| formula | symmetry | functional | calculated band gap [eV] |
|---|---|---|---|
| C2H4N6O | Pnn2 | r2SCAN+rVV10 | 3.9 |